DFT-r2SCAN gives Hf2B (space group R-3m) a lowest ω_opt(Γ) (< 0 if imaginary) of 47.08 cm^-1.
DFT-HSE06 gives hexagonal Ta₄Nb₃ (space group P6/mmm, #191) (ε_biax = -2.4% in the (0001) plane) a theoretical VBM–CBM gap of 0.00 eV.
DFT-PBEsol gives ScPd2Si2 (space group I4/mmm) a V/N of 15.7 Å³ per atom.
BLYP gives Pt5Pd (space group Cmmm) a V/N of 16.6 Å³ per atom.
SevenNet-0 (machine-learned potential) predicts that tetragonal Li₃AgBr₄ (space group I-42m, #121) has a V/N of 27.2 Å³ per atom.
OFR2 gives ScZn2Al (space group P4/mmm) a ΔE_f of -0.34 eV/atom.
HSE06+D3 gives monoclinic CdPSeS₂ (space group C2/m, #12) an average distance from the Cd site to its 6 nearest neighbors of 2.766 Å.
DFT-PBEsol gives MnFe2Ga3 (space group Cmmm) a density of electronic states g(E) within roughly 0.2 eV on either side of the Fermi level of 0.873 states/eV per atom, a spin polarization ratio near the Fermi energy of -5.63 %, a Voigt–Reuss–Hill shear modulus of 62.12 GPa, a Young's modulus E in the Hill approximation of 157.4 GPa, a maximum site-projected spin moment of 2.243 μB and a Poisson's ratio ν_H in the Hill approximation of 0.267.
PET-MAD-S 1.6 (machine-learned potential) gives monoclinic IrSiSe (space group P2₁/c, #14) a ΔE_f of -0.64 eV/atom.
DFT-HSE06 predicts that tetragonal W₄Rh (space group I4/m, #87) has a density of electronic states g(E) within roughly 0.2 eV on either side of the Fermi level of 0.791 states/eV per atom.
AK13 predicts that orthorhombic NaO₂Cl (space group Cmcm, #63) has a theoretical min. direct gap of 3.823 eV.
PET-OMat-S (machine-learned potential) gives LiVCoAl (space group F-43m) (-1.2% biaxial strain in the (001) plane) (remark: without LO-TO splitting) a highest phonon wavenumber at q = 0 (without LO–TO splitting) of 520 cm^-1.